## InGaZnO4 with an amorphous structure, O atom (neighbours Ga at 1.81 Å (which has 4 O), Zn at 1.92 Å (4 O), Zn at 2.04 Å (5 O); 2.57 Å from the defect) at interstitial H (charge 0; as H on metal; nearest metals Zn at 1.7 Å, In at 2.2 Å, Ga at 2.7 Å, Ga at 3.1 Å and Ga at 3.2 Å)
HSE06 on r2SCAN geometries results
remark: a learned potential made the glass; the structure isn't a minimum in HSE06; this form is never the stable one in HSE06
net s spin on the atom (in its PAW sphere): 0.003 electrons
net p spin on the atom (in its PAW sphere): 0.131 electrons